Calculated properties

TiNbN2 [Pmm2], C replacing N (C_N) (next to 4 Nb and 2 Ti), x_C = 6.25% by DFT-PBE → density of states within about 0.4 eV of the Fermi level 0.605 states/eV per atom
cubic SrZrO3 by DFT-PBE → lattice constant a 4.165 Å, density 5.214 g/cm³, mean distance to the nearest neighbour 2.255 Å, mean distance from Zr to its 6 nearest neighbours 2.082 Å [observed: a = 4.154 Å (cubic perovskite), density 5.48 g/cm³ (cubic perovskite, pycnometry)]
ZnGe2O5 [Cmcm] by DFT-PBE → electron effective mass 0.22 m_e
YSc4AlN6 [Pm] by DFT-PBE → energy of mixing from YSc5N6 and YAl5N6 in the P2/m structure 53.52 meV/atom